We ran PET-MAD-S 1.6 (machine-learned potential) on orthorhombic CsPbBr3 (space group Pnma) (-1.6% uniaxial strain along [010]) and found that its energy relative to the unstrained cell is 0.601 meV/atom and its uniaxial stress, positive in tension is -0.308 GPa.

When HgMg3Te4 (space group P-43m, cubic) (uniaxial strain ε = +1.5% along [001]) is calculated with DFT (PBEsol), the energy relative to the unstrained cell is 0.495 meV/atom and the uniaxial stress, positive in tension is 0.322 GPa.

We ran hybrid DFT (HSE06) on AgCuS4Tl2 (space group I-42m, tetragonal) (+2.4% equibiaxial strain in (001)) and found that its energy relative to the unstrained cell is 5.032 meV/atom and its mean in-plane stress, positive in tension is 1.418 GPa.

We ran MACE-MPA-0 (machine-learned potential) on CaCd2Cs2S4 (space group C2/m, monoclinic) (uniaxial strain ε = +1.2% along [100]) and found that its energy relative to the unstrained cell is 0.470 meV/atom and its uniaxial stress, positive in tension is 0.406 GPa.

We ran DFT (r2SCAN) on w-InN (under uniaxial strain of +3% in the [1-100] direction, other dimensions fixed) and found that its energy relative to the unstrained cell is 9.064 meV/atom and its uniaxial stress, positive in tension is 6.420 GPa.

We ran DFT (r2SCAN) on Al5As4Bi3In2 (space group R3m, rhombohedral) (uniaxial strain ε = -0.8% along [1-100]) and found that its energy relative to the unstrained cell is 0.429 meV/atom and its uniaxial stress, positive in tension is -0.603 GPa.

When HgTe (space group P42/mnm, tetragonal) (under biaxial strain of +1.5% in the (001) plane, other dimensions fixed) is calculated with optPBE-vdW, the energy relative to the unstrained cell is 3.278 meV/atom and the mean in-plane stress, positive in tension is 0.864 GPa.

We ran r2SCAN+D4 on AgGaSe4Zn2 (space group I-42m, tetragonal) (uniaxial strain ε = +1.2% along [110]) and found that its energy relative to the unstrained cell is 0.691 meV/atom and its uniaxial stress, positive in tension is 0.787 GPa.